Formula	Functional	Average Z*(Sb) [e]	Average Z*(Se) [e]
amorphous Sb35Se65	r2SCAN+rVV10	3.05	-1.65
amorphous Sb0.27Se0.73	r2SCAN+rVV10	2.80	-1.05